Computed values

rhombohedral Bi2SnS4 in R-3m by r2SCAN+rVV10 => n(Bi 6s) per atom summed over filled states 2.0, occupied Bi 6s band center relative to the valence band maximum -10.38 eV, n(Bi 6p) per atom summed over filled states 2.2, n(Sn 5s) per atom summed over filled states 1.9, occupied Sn 5s band center relative to the valence band maximum -5.32 eV, n(Sn 5p) per atom summed over filled states 1.6
tetragonal TaNiAu2 in P4mm by r²SCAN => n(Ta 5d) per atom summed over filled states 4.1, normalized first moment of the occupied Ta 5d projected density of states about E_F -2.69 eV, n(Ni 3d) per atom summed over filled states 8.8, normalized first moment of the occupied Ni 3d projected density of states about E_F -1.90 eV, n(Au 5d) per atom summed over filled states 9.7, normalized first moment of the occupied Au 5d projected density of states about E_F -4.79 eV